When a surface Hf atom (bonded to 3 O and 4 F, and to S of the adsorbate; 2.1 Å below the adsorbate-free surface's top heavy atom) beside intact adsorbed MeSH on fluorinated ($\bar{1}$11) face of monoclinic-phase HfO$_{2}$ carrying 18.3 fluorine atoms per square nanometer (adsorbed at a surface density of 0.76 × 10¹⁴ per cm²) is calculated with r2SCAN ΔSCF on r2SCAN+rVV10 geometries (remark: its lab check passed, but had no case like this; the surface is metastable, as it has a lower form; a bond of the surface opens; less sure for a transition metal in a compound), the Hf 4f7/2 BE shift from the substrate signal is 0.87 eV, the initial-state contribution to the Hf 4f7/2 core-level shift relative to the substrate peak is 0.77 eV and the final-state term of ΔE$_{B}$(Hf 4f7/2) relative to the substrate peak is 0.10 eV.